First-principles data

compound; symmetry; case; method; remark; result
TaTiMoP3; R3; -; r2SCAN+SOC; -; density of states within about 0.2 eV of the Fermi level 0.148 states/eV per atom
La6Al2O; Fm-3m; +1.5% strain along the [110] axis, no transverse cell relaxation; WC; -; density of states within about 0.2 eV of the Fermi level 1.052 states/eV per atom
PdSnSb; F-43m; -; SCAN; -; "density of states within about 0.2 eV of the Fermi level 0.528 states/eV per atom; mean Fermi velocity 7.949 10⁵ m/s"
SrAu4P2; R-3m; -; rVV10; -; density of states within about 0.2 eV of the Fermi level 0.192 states/eV per atom
Hf4CN3; Pmmm; -; r²SCAN; -; "density of states within about 0.2 eV of the Fermi level 0.277 states/eV per atom; shear modulus (Hill average) 185.9 GPa; Young's modulus (Hill average) 456.5 GPa; Poisson's ratio (Hill average) 0.228; longitudinal speed of sound in a polycrystal 6.229 km/s; transverse speed of sound in a polycrystal 3.697 km/s"
MgTiPtCu; F-43m; -; HSE; -; "density of states within about 0.2 eV of the Fermi level 0.606 states/eV per atom; mean Fermi velocity 4.126 10⁵ m/s; shear modulus (Hill average) 52.53 GPa; Young's modulus (Hill average) 140.1 GPa; elastic constant C11 175.1 GPa; elastic constant C12 122.2 GPa"
NbPd6Ga; P4/mmm; -; LDA; -; density of states within about 0.2 eV of the Fermi level 0.203 states/eV per atom
Pb2GeSn; Pmm2; -; LDA; -; "density of states within about 0.2 eV of the Fermi level 0.184 states/eV per atom; shear modulus (Hill average) 21.00 GPa; Young's modulus (Hill average) 54.12 GPa; Poisson's ratio (Hill average) 0.288; longitudinal speed of sound in a polycrystal 3.006 km/s; transverse speed of sound in a polycrystal 1.639 km/s"
Hf2TiSe6; R-3; -3% isotropic strain within the (0001) plane; HSE06+D3(BJ); -; "density of states within about 0.2 eV of the Fermi level 0.043 states/eV per atom; energy relative to the unstrained cell 21.21 meV/atom; mean in-plane stress, positive in tension -5.161 GPa"
HfZrSi2As2; P4mm; -; HSE; doubtful; density of states within about 0.2 eV of the Fermi level 0.251 states/eV per atom
CaCd2GeSi; I4mm; -; BLYP; -; density of states within about 0.2 eV of the Fermi level 0.419 states/eV per atom
Mn2B2Si; Cmmm; -0.8% isotropic strain within the (001) plane; LDA; -; density of states within about 0.2 eV of the Fermi level 0.510 states/eV per atom
In4NP3; R3m; (0001)-plane biaxial strain: +3%, cell clamped out of plane; HSE; doubtful: the average over energy may be far from the value at the Fermi level itself, and can even change the other way; density of states within about 0.2 eV of the Fermi level 0.034 states/eV per atom
In2NiCu; P4/mmm; using the Mg2NiCu cell parameters; HSE; -; "density of states within about 0.2 eV of the Fermi level 0.170 states/eV per atom; mean Fermi velocity 12.82 10⁵ m/s"
Ta2W2Ir; I4/mmm; -; LDA; -; density of states within about 0.2 eV of the Fermi level 0.743 states/eV per atom
VRh; Cmmm; -; GGA-PBEsol; -; "density of states within about 0.2 eV of the Fermi level 0.813 states/eV per atom; mean Fermi velocity 2.740 10⁵ m/s; Drude plasma energy (mean over directions) 4.043 eV; resistivity times mean free path, ρλ (mean over directions) 11.12 10⁻¹⁶ Ω m²"